Simulation summary

Within r2SCAN meta-GGA, Tl2PuO2F4 in C2/m is found to have an abs(m_spin) on Pu (SOC) of 1.53 Bohr magnetons and a total spin moment (SOC included) of 1.87 μB per formula unit. Within r2SCAN meta-GGA, monoclinic Ba2Sn4Y3 in P2_1/c is found to have an abs(m_spin) on Y (SOC) of 0.12 Bohr magnetons and a total spin moment (SOC included) of 0.90 μB per formula unit. monoclinic Cu4Se6Tl3U in P2_1/c was studied in r2SCAN meta-GGA, where its abs(m_spin) on U (SOC) equals 1.35 Bohr magnetons. monoclinic Cu2PaRb2Se4 in C2/m was studied in r2SCAN+rVV10, where its abs(m_spin) on Pa (SOC) equals 0.89 Bohr magnetons. Within r2SCAN+rVV10, C16H16Np in P21/c is found to have an abs(m_spin) on Np (SOC) of 2.87 Bohr magnetons and a total spin moment (SOC included) of 2.88 μB per formula unit. orthorhombic H2PaTe in Pmmn was studied in r2SCAN meta-GGA, where its abs(m_spin) on Pa (SOC) equals 0.66 Bohr magnetons and its total spin moment (SOC included) equals 0.97 μB per formula unit. Within r2SCAN+rVV10, Tl2Zn2PuTe4 in C2/m is found to have an abs(m_spin) on Pu (SOC) of 5.03 Bohr magnetons. Gd2HfS5 in Pnma was studied in r2SCAN meta-GGA, where its abs(m_spin) on Gd (SOC) equals 6.96 Bohr magnetons.